DFT results

Sc5Co5Ga (space group Cmcm, No. 63); DFT-r2SCAN; nearest-neighbour Co–Co distance: 2.16 Å; Co–Ga nearest-neighbor distance: 2.44 Å; Sc–Co nearest-neighbor distance: 2.62 Å